| Formula | Symmetry | Method | Calculated E_gap [eV] |
|---|---|---|---|
| cubic Mg4SnGeO8 | F-43m, #216 | SCAN0 | 5.8 |